When gaseous Hf(NMe2)2(OH) (name: bis(dimethylamido)(hydroxo)hafnium) is calculated with binary-encounter-Bethe (BEB) theory on Hartree-Fock orbitals with an ωB97M-V threshold (remark: not checked against measurements; Hartree-Fock's electronic state may differ from DFT's), the electron-impact ionization rate coefficient (Maxwellian electrons, kT = 2 eV) is 1.9e-15 m³/s, the electron-impact ionization rate coefficient (Maxwellian electrons, kT = 3 eV) is 8.4e-15 m³/s, the electron-impact ionization rate coefficient (Maxwellian electrons, kT = 5 eV) is 3.8e-14 m³/s and the electron-impact ionization rate coefficient (Maxwellian electrons, kT = 10 eV) is 1.6e-13 m³/s.

We ran HSE06 on r²SCAN geometries on 1/3[1-100](0001) slip in AlN (space group P6₃mc) (slip between the narrowly spaced planes (glide set), 10×10²⁰ valence-band holes per cubic centimetre) (remark: not checked against measurements; the cell has little or no gap) and found that its unstable stacking fault energy (relaxed only along the normal) is 2096 mJ/m² and its fault energy after the whole slip (relaxed only along the normal) is 236 mJ/m².

When the gas-phase reaction SnCl3I → SnCl2I + Cl is calculated with PBE0-D3(BJ), the Sn-Cl distance to the leaving ligand in the reactant is 2.299 Å, the total Wiberg-Mayer bond order to the leaving ligand is 0.84, the relaxed force constant of the bond that breaks is 241 N/m, the Bader charge on the leaving ligand in the reactant is -0.53 e and the electronic dissociation energy to unrelaxed fragments is 345 kJ/mol.

We ran LAK on r²SCAN geometries on an O atom (bonded to 3 In; 3.39 Å from the defect) at interstitial H (charge +1; as a hydroxyl; nearest metals Ga at 2.3 Å, In at 2.4 Å, Ga at 2.5 Å, Ga at 2.8 Å and In at 3.0 Å) in amorphous In-Ga-Zn oxide (In:Ga:Zn = 2:1:1) (remark: such values missed their lab check; a learned potential made the glass) and found that its quadrupole coupling C_Q of ¹⁷O is 4.95 MHz.

We ran transition-state theory on rev-vdW-DF2//r²SCAN+rVV10 on the reaction CoCp2 → C10H9Co* + H* (by C-H scission; CoCp2 = bis(cyclopentadienyl)cobalt) at a full inhibitor layer of acetic acid (bound by AcOH → C2H3O2* + ½ H2; 6.7 per nm²), less one molecule per cell, on clean Cu(111) surface (cell footprint 1.48 nm², gas pressure set to 10 Pa) (remark: not checked against measurements; assumes that the H is carried off; the inhibitors move aside, over an unknown barrier; with estimated vibrations) and found that its log10 of the net rate per site in s⁻¹, ignoring competing reactions (150 °C) is -17.2, its log10 of the net rate per site in s⁻¹, ignoring competing reactions (250 °C) is -14.2 and its log10 of the net rate per site in s⁻¹, ignoring competing reactions (350 °C) is -12.1.

We ran rev-vdW-DF2 on an ordered monolayer of the amine C6H7N (R-NH2 → RNH2*, R = phenyl) on bare monoclinic HfO2(001) (3.79 molecules per nm², 2 per cell) (remark: not checked against measurements) and found that its reaction energy per molecule (from the uncoated surface and the gas, negative if favourable) is -1.67 eV and its reaction energy per area (from the uncoated surface and the gas, negative if favourable) is -6.3 eV/nm².

When Al₀.₆₇Sc₀.₃₃N (wurtzite), Ga content 16.7% of cation sites ((0001) film, equibiaxial strain -1%, one SQS realization (Al₂₄Sc₁₆Ga₈N₄₈), single polarization domain) is calculated with r2SCAN (remark: not checked against measurements), the elastic constant C11 is 314 GPa, the elastic constant C12 is 153 GPa, the elastic constant C13 is 131 GPa, the elastic constant C33 is 246 GPa and the elastic constant C44 is 89 GPa.

When the B_Si defect in alpha-Si₃N₄ (at the 6c position, 4 × N at ⟨d⟩ = 1.73 Å) is calculated with r2SCAN, the Bader charge of the B atom (defect charge -1) is 2.28 e.